DFT results

formula & system & functional & remark & interface hydroxylation energy vs. O₂ and H₂ at 0 K, without corrections [eV per OH added] \\
\hline
short-circuited Mo(110)/ZrO₂(001)/Mo(110) capacitor with a polar Pca2_1 film & 8 cation planes thick, bcc Mo strained to fit the film, abrupt single-domain model, polarization counted from cubic fluorite, with 1/2 O added and 1/2 H added for each outermost cation at its top interface, polarized away from the top interface & LDA on r2SCAN+rVV10 geometries & not checked against measurements; includes any change in the interface's reconstruction & -4.93 \\
short-circuited W(110)/ZrO₂(001)/W(110) capacitor with a polar Pca2_1 film & 8 cation planes thick, bcc W strained to fit the film, abrupt single-domain model, polarization counted from cubic fluorite, with 1/2 O added and 1/2 H added for each outermost cation at its top interface, polarized away from the top interface & r2SCAN+rVV10 & not checked against measurements; includes any change in the interface's reconstruction & -4.66 \\
short-circuited Ru(0001)/HfO₂(111)/Ru(0001) capacitor with a polar Pca2_1 film & 6 cation planes thick, hcp Ru strained to fit the film, abrupt single-domain model, polarization counted from cubic fluorite, with 1/2 O added and 1/2 H added for each outermost cation at its top interface, polarized away from the top interface & PBEsol with a finer k-mesh on r2SCAN+rVV10 geometries & not checked against measurements; includes any change in the interface's reconstruction & -2.74 \\